Q: What does r2SCAN with half a core hole give for an O atom (of a hydroxyl; neighbours Zn at 2.20 Å (which has 4 O), In at 2.21 Å (5 O), In at 2.26 Å (5 O); H at 0.975 Å; 0.97 Å from the defect) at interstitial H (charge +1; as a hydroxyl; nearest metals Zn at 2.6 Å, In at 2.6 Å, In at 2.7 Å, Zn at 2.9 Å and Zn at 3.1 Å) in amorphous InGaZnO<sub>4</sub> with a low mass density of 5.24 g cm⁻³ (remark: such values missed their lab check; a learned potential made the glass)?
A: The shift in the O K-edge absorption threshold with respect to the same atom without the defect is 2.34 eV and the defect-induced shift of the same atom's O K-edge absorption centroid is 1.27 eV.

Task: estimate the r2SCAN with half a core hole result for an O atom (neighbours In at 2.11 Å (which has 6 O), In at 2.12 Å (6 O), In at 2.14 Å (5 O), In at 2.32 Å (6 O); 3.54 Å from the defect) at an O vacancy (charge +2; the missing O was bonded to 3 In; nearest metals In at 1.9 Å, In at 2.2 Å, In at 2.6 Å, In at 3.5 Å and In at 3.7 Å) in amorphous In-Ga-Zn oxide (In:Ga:Zn = 10:1:1) (remark: such values missed their lab check; a learned potential made the glass; the structure isn't a minimum in HSE06; includes a lasting rearrangement of the glass).
Answer: shift in the O K-edge absorption threshold with respect to the same atom without the defect 0.02 eV and defect-induced shift of the same atom's O K-edge absorption centroid -0.23 eV

Q: What does r2SCAN with a full core hole give for an O atom (neighbours Zn at 1.89 Å (which has 3 O), In at 2.18 Å (5 O), In at 2.27 Å (5 O), In at 2.27 Å (5 O); 2.61 Å from the defect) at an O vacancy (charge +2; the missing O was bonded to 2 In and 2 Zn; nearest metals Zn at 2.3 Å, In at 2.6 Å, Zn at 2.8 Å, In at 2.8 Å and Ga at 3.1 Å) in amorphous phase of In-Ga-Zn-O with 5:1:3 cation stoichiometry (remark: such values missed their lab check; a learned potential made the glass; includes a lasting rearrangement of the glass)?
A: The shift in the O K-edge absorption threshold with respect to the same atom without the defect is 0.05 eV and the defect-induced shift of the same atom's O K-edge absorption centroid is -0.08 eV.

Q: What does LAK with a full core hole on r2SCAN geometries give for an O atom (of a hydroxyl; neighbours In at 2.08 Å (which has 5 O), In at 2.19 Å (6 O); H at 0.970 Å; 0.97 Å from the defect) at interstitial H (charge +1; as a hydroxyl; nearest metals In at 2.6 Å, In at 2.6 Å, Ga at 2.8 Å, In at 2.8 Å and In at 3.2 Å) in amorphous In-Ga oxide (In:Ga = 3:1) (remark: such values missed their lab check; a learned potential made the glass; includes a lasting rearrangement of the glass)?
A: The shift in the O K-edge absorption threshold with respect to the same atom without the defect is 1.83 eV and the defect-induced shift of the same atom's O K-edge absorption centroid is 0.80 eV.

Task: estimate the r2SCAN with half a core hole result for an O atom (neighbours Ga at 1.89 Å (which has 3 O), Zn at 1.98 Å (4 O), Zn at 2.06 Å (5 O), Zn at 2.08 Å (5 O); 2.72 Å from the defect) at an O vacancy (charge 0; the missing O was bonded to 3 Ga; nearest metals Ga at 1.4 Å, Ga at 1.6 Å, Ga at 3.3 Å, Zn at 3.3 Å and Zn at 3.3 Å) in amorphous phase of In-Ga-Zn-O with 1:3:2 cation stoichiometry (remark: such values missed their lab check; a learned potential made the glass).
Answer: shift in the O K-edge absorption threshold with respect to the same atom without the defect -0.39 eV and defect-induced shift of the same atom's O K-edge absorption centroid 0.01 eV

Task: estimate the r2SCAN with half a core hole result for an O atom (of a hydroxyl; neighbours In at 2.07 Å (which has 4 O), In at 2.18 Å (5 O); H at 0.981 Å; 0.98 Å from the defect) at interstitial H (charge +1; as a hydroxyl; nearest metals In at 2.6 Å, In at 2.7 Å, Ga at 2.8 Å, In at 2.8 Å and Ga at 2.9 Å) in amorphous In-Ga oxide (In:Ga = 1:1) (remark: such values missed their lab check; a learned potential made the glass).
Answer: shift in the O K-edge absorption threshold with respect to the same atom without the defect 2.58 eV and defect-induced shift of the same atom's O K-edge absorption centroid 1.77 eV

Task: estimate the r2SCAN with half a core hole result for an O atom (of a hydroxyl; neighbours Ga at 1.90 Å (which has 4 O), Zn at 2.04 Å (4 O); H at 0.981 Å; 0.98 Å from the defect) at interstitial H (charge +1; as a hydroxyl; nearest metals Ga at 2.4 Å, Zn at 2.6 Å, In at 2.6 Å, Ga at 3.1 Å and Ga at 3.5 Å) in amorphous In-Ga-Zn oxide (In:Ga:Zn = 1:1:4) (remark: such values missed their lab check; a learned potential made the glass).
Answer: shift in the O K-edge absorption threshold with respect to the same atom without the defect 2.32 eV and defect-induced shift of the same atom's O K-edge absorption centroid 1.39 eV

Q: What does r2SCAN with a full core hole give for an O atom (of a hydroxyl; neighbours Zn at 1.97 Å (which has 4 O), In at 2.15 Å (5 O); H at 0.970 Å; 0.97 Å from the defect) at interstitial H (charge +1; as a hydroxyl; nearest metals Zn at 2.5 Å, In at 2.5 Å, Zn at 2.8 Å, In at 2.8 Å and Zn at 2.8 Å) in amorphous phase of In-Ga-Zn-O with 1:3:6 cation stoichiometry (remark: such values missed their lab check; a learned potential made the glass)?
A: The shift in the O K-edge absorption threshold with respect to the same atom without the defect is 1.76 eV and the defect-induced shift of the same atom's O K-edge absorption centroid is 0.61 eV.